Computed values

HSE06 run on trigonal Cl2 Cu3 H6 O6 Zn1 [#164] finished: calculated layer band gap = 3.50 eV
r²SCAN+rVV10 run on rhombohedral Al2 Ni1 Se4 [#166] finished: calculated layer band gap = 1.25 eV, calculated layer least direct gap = 1.33 eV